Simulation summary

Q: What does a collision-limit estimate on ωB97M(2)//PBE0-D3(BJ) give for the gas-phase reaction Sc(MeCp)3 → Sc(MeCp)2 + MeCp (remark: not checked against measurements)?
A: The common logarithm of an upper bound on the high-pressure-limit rate constant in s⁻¹ at 200 °C is -13.4, the common logarithm of an upper bound on the high-pressure-limit rate constant in s⁻¹ at 300 °C is -7.4 and the common logarithm of an upper bound on the high-pressure-limit rate constant in s⁻¹ at 400 °C is -3.2.

Task: estimate the a collision-limit estimate on ωB97M(2)//PBE0-D3(BJ) result for the gas-phase reaction AlHCl2 → AlCl2 + H (remark: not checked against measurements).
Answer: common logarithm of an upper bound on the high-pressure-limit rate constant in s⁻¹ at 200 °C -22.2, common logarithm of an upper bound on the high-pressure-limit rate constant in s⁻¹ at 300 °C -15.4 and common logarithm of an upper bound on the high-pressure-limit rate constant in s⁻¹ at 400 °C -10.6

Q: What does a collision-limit estimate on r2SCAN-D4//PBE0-D3(BJ) give for the gas-phase reaction HfCl3(OEt) → HfCl3 + OEt (remark: not checked against measurements)?
A: The common logarithm of an upper bound on the high-pressure-limit rate constant in s⁻¹ at 200 °C is -35.3, the common logarithm of an upper bound on the high-pressure-limit rate constant in s⁻¹ at 300 °C is -25.8 and the common logarithm of an upper bound on the high-pressure-limit rate constant in s⁻¹ at 400 °C is -19.1.

Task: estimate the a collision-limit estimate on PBE0-D3(BJ) result for the gas-phase reaction [Au(iPr-fmd)]2 → 2 Au(iPr-fmd) (iPr-fmd: N,N'-diisopropylformamidinato) (remark: not checked against measurements).
Answer: common logarithm of an upper bound on the high-pressure-limit rate constant in s⁻¹ at 200 °C -34.8, common logarithm of an upper bound on the high-pressure-limit rate constant in s⁻¹ at 300 °C -24.8 and common logarithm of an upper bound on the high-pressure-limit rate constant in s⁻¹ at 400 °C -17.8

Q: What does a collision-limit estimate on CCSD(T)//PBE0-D3(BJ) give for the gas-phase reaction Ga(EtCp) → Ga + EtCp (remark: not checked against measurements)?
A: The common logarithm of an upper bound on the high-pressure-limit rate constant in s⁻¹ at 200 °C is -21.3, the common logarithm of an upper bound on the high-pressure-limit rate constant in s⁻¹ at 300 °C is -14.6 and the common logarithm of an upper bound on the high-pressure-limit rate constant in s⁻¹ at 400 °C is -9.9.

Task: estimate the a collision-limit estimate on r2SCAN-D4//PBE0-D3(BJ) result for the gas-phase reaction MgCp2(NH2Me) → MgCp2 + MeNH2 (remark: not checked against measurements).
Answer: common logarithm of an upper bound on the high-pressure-limit rate constant in s⁻¹ at 200 °C 12.0 and common logarithm of an upper bound on the high-pressure-limit rate constant in s⁻¹ at 300 °C 12.9

Q: What does a collision-limit estimate on ωB97M-V//PBE0-D3(BJ) give for the gas-phase reaction SiCl(OiPr)3 → Si(OiPr)3 + Cl (remark: not checked against measurements)?
A: The common logarithm of an upper bound on the high-pressure-limit rate constant in s⁻¹ at 200 °C is -39.4, the common logarithm of an upper bound on the high-pressure-limit rate constant in s⁻¹ at 300 °C is -29.4 and the common logarithm of an upper bound on the high-pressure-limit rate constant in s⁻¹ at 400 °C is -22.4.

Task: estimate the a collision-limit estimate on PBE0-D3(BJ) result for the gas-phase reaction ZnH(NHtBu) → ZnH + NHtBu (remark: not checked against measurements).
Answer: common logarithm of an upper bound on the high-pressure-limit rate constant in s⁻¹ at 200 °C -16.5, common logarithm of an upper bound on the high-pressure-limit rate constant in s⁻¹ at 300 °C -10.4 and common logarithm of an upper bound on the high-pressure-limit rate constant in s⁻¹ at 400 °C -6.2

Q: What does a collision-limit estimate on PBE0-D3(BJ) give for the gas-phase reaction AlMe2 → AlMe + Me (remark: not checked against measurements)?
A: The common logarithm of an upper bound on the high-pressure-limit rate constant in s⁻¹ at 200 °C is -5.1, the common logarithm of an upper bound on the high-pressure-limit rate constant in s⁻¹ at 300 °C is -1.2 and the common logarithm of an upper bound on the high-pressure-limit rate constant in s⁻¹ at 400 °C is 1.4.

Task: estimate the a collision-limit estimate on CCSD(T)//PBE0-D3(BJ) result for the gas-phase reaction GeCl3(NEtMe) → GeCl2(NEtMe) + Cl (remark: not checked against measurements).
Answer: common logarithm of an upper bound on the high-pressure-limit rate constant in s⁻¹ at 200 °C -23.6, common logarithm of an upper bound on the high-pressure-limit rate constant in s⁻¹ at 300 °C -16.5 and common logarithm of an upper bound on the high-pressure-limit rate constant in s⁻¹ at 400 °C -11.5

Task: estimate the a collision-limit estimate on r2SCAN-D4//PBE0-D3(BJ) result for the gas-phase reaction AlMeCl2(NCMe) → AlMeCl2 + MeCN (NCMe: acetonitrile) (remark: not checked against measurements).
Answer: common logarithm of an upper bound on the high-pressure-limit rate constant in s⁻¹ at 200 °C 5.7, common logarithm of an upper bound on the high-pressure-limit rate constant in s⁻¹ at 300 °C 7.7 and common logarithm of an upper bound on the high-pressure-limit rate constant in s⁻¹ at 400 °C 9.1

Q: What does a collision-limit estimate on ωB97M(2)//PBE0-D3(BJ) give for the gas-phase reaction AlCpCl2 → AlCl2 + Cp (remark: not checked against measurements)?
A: The common logarithm of an upper bound on the high-pressure-limit rate constant in s⁻¹ at 200 °C is -18.1, the common logarithm of an upper bound on the high-pressure-limit rate constant in s⁻¹ at 300 °C is -11.6 and the common logarithm of an upper bound on the high-pressure-limit rate constant in s⁻¹ at 400 °C is -7.0.

Q: What does a collision-limit estimate on ωB97M(2)//PBE0-D3(BJ) give for the gas-phase reaction Sr(guan)2 → Sr(guan) + guan (guan: N,N'-diisopropyl-2-dimethylamidoguanidinato) (remark: not checked against measurements)?
A: The common logarithm of an upper bound on the high-pressure-limit rate constant in s⁻¹ at 200 °C is -21.8, the common logarithm of an upper bound on the high-pressure-limit rate constant in s⁻¹ at 300 °C is -14.2 and the common logarithm of an upper bound on the high-pressure-limit rate constant in s⁻¹ at 400 °C is -8.9.

Q: What does a collision-limit estimate on r2SCAN-D4//PBE0-D3(BJ) give for the gas-phase reaction SiH3(OEt) → SiH3 + OEt (remark: not checked against measurements)?
A: The common logarithm of an upper bound on the high-pressure-limit rate constant in s⁻¹ at 200 °C is -27.7, the common logarithm of an upper bound on the high-pressure-limit rate constant in s⁻¹ at 300 °C is -19.5 and the common logarithm of an upper bound on the high-pressure-limit rate constant in s⁻¹ at 400 °C is -13.8.

Q: What does a collision-limit estimate on PBE0-D3(BJ) give for the gas-phase reaction SeMe(NMe2) → SeMe + NMe2 (remark: not checked against measurements)?
A: The common logarithm of an upper bound on the high-pressure-limit rate constant in s⁻¹ at 200 °C is -2.2, the common logarithm of an upper bound on the high-pressure-limit rate constant in s⁻¹ at 300 °C is 1.4 and the common logarithm of an upper bound on the high-pressure-limit rate constant in s⁻¹ at 400 °C is 4.0.

Task: estimate the a collision-limit estimate on PBE0-D3(BJ) result for the gas-phase reaction Si(iBu)(OMe)3 → Si(OMe)3 + iBu (remark: not checked against measurements).
Answer: common logarithm of an upper bound on the high-pressure-limit rate constant in s⁻¹ at 200 °C -20.8, common logarithm of an upper bound on the high-pressure-limit rate constant in s⁻¹ at 300 °C -13.5 and common logarithm of an upper bound on the high-pressure-limit rate constant in s⁻¹ at 400 °C -8.4

Q: What does a collision-limit estimate on PBE0-D3(BJ) give for the gas-phase reaction ZrPhCl3 → ZrCl3 + Ph (remark: not checked against measurements)?
A: The common logarithm of an upper bound on the high-pressure-limit rate constant in s⁻¹ at 200 °C is -17.4, the common logarithm of an upper bound on the high-pressure-limit rate constant in s⁻¹ at 300 °C is -11.1 and the common logarithm of an upper bound on the high-pressure-limit rate constant in s⁻¹ at 400 °C is -6.7.

Task: estimate the a collision-limit estimate on r2SCAN-D4//PBE0-D3(BJ) result for the gas-phase reaction Sr(Me-amd)2 → Sr(Me-amd) + Me-amd (Me-amd: N,N'-dimethylacetamidinato) (remark: not checked against measurements).
Answer: common logarithm of an upper bound on the high-pressure-limit rate constant in s⁻¹ at 200 °C -21.1, common logarithm of an upper bound on the high-pressure-limit rate constant in s⁻¹ at 300 °C -13.9 and common logarithm of an upper bound on the high-pressure-limit rate constant in s⁻¹ at 400 °C -8.9

Task: estimate the a collision-limit estimate on r2SCAN-D4//PBE0-D3(BJ) result for the gas-phase reaction Mo(PF3)5 → Mo(PF3)4 + PF3 (remark: not checked against measurements).
Answer: common logarithm of an upper bound on the high-pressure-limit rate constant in s⁻¹ at 200 °C -0.2, common logarithm of an upper bound on the high-pressure-limit rate constant in s⁻¹ at 300 °C 3.0 and common logarithm of an upper bound on the high-pressure-limit rate constant in s⁻¹ at 400 °C 5.3

Task: estimate the a collision-limit estimate on ωB97M(2)//PBE0-D3(BJ) result for the gas-phase reaction Si(SiMe3)F3 → SiF3 + SiMe3 (remark: not checked against measurements).
Answer: common logarithm of an upper bound on the high-pressure-limit rate constant in s⁻¹ at 200 °C -20.8, common logarithm of an upper bound on the high-pressure-limit rate constant in s⁻¹ at 300 °C -13.8 and common logarithm of an upper bound on the high-pressure-limit rate constant in s⁻¹ at 400 °C -8.9

Q: What does a collision-limit estimate on r2SCAN-D4//PBE0-D3(BJ) give for the gas-phase reaction W(CO)5(NCMe) → W(CO)4(NCMe) + CO (NCMe: acetonitrile) (remark: not checked against measurements)?
A: The common logarithm of an upper bound on the high-pressure-limit rate constant in s⁻¹ at 200 °C is -1.5, the common logarithm of an upper bound on the high-pressure-limit rate constant in s⁻¹ at 300 °C is 2.2 and the common logarithm of an upper bound on the high-pressure-limit rate constant in s⁻¹ at 400 °C is 4.7.

Q: What does a collision-limit estimate on r2SCAN-D4//PBE0-D3(BJ) give for the gas-phase reaction Ge(EtCp)2 → Ge(EtCp) + EtCp (remark: not checked against measurements)?
A: The common logarithm of an upper bound on the high-pressure-limit rate constant in s⁻¹ at 200 °C is -6.5, the common logarithm of an upper bound on the high-pressure-limit rate constant in s⁻¹ at 300 °C is -1.7 and the common logarithm of an upper bound on the high-pressure-limit rate constant in s⁻¹ at 400 °C is 1.7.

Q: What does a collision-limit estimate on PBE0-D3(BJ) give for the gas-phase reaction InMe2(Me-amd) → InMe(Me-amd) + Me (Me-amd: N,N'-dimethylacetamidinato) (remark: not checked against measurements)?
A: The common logarithm of an upper bound on the high-pressure-limit rate constant in s⁻¹ at 200 °C is -10.7, the common logarithm of an upper bound on the high-pressure-limit rate constant in s⁻¹ at 300 °C is -5.6 and the common logarithm of an upper bound on the high-pressure-limit rate constant in s⁻¹ at 400 °C is -2.0.

Task: estimate the a collision-limit estimate on PBE0-D3(BJ) result for the gas-phase reaction MgCp(NMe2) → MgCp + NMe2 (remark: not checked against measurements).
Answer: common logarithm of an upper bound on the high-pressure-limit rate constant in s⁻¹ at 200 °C -9.8, common logarithm of an upper bound on the high-pressure-limit rate constant in s⁻¹ at 300 °C -4.7 and common logarithm of an upper bound on the high-pressure-limit rate constant in s⁻¹ at 400 °C -1.2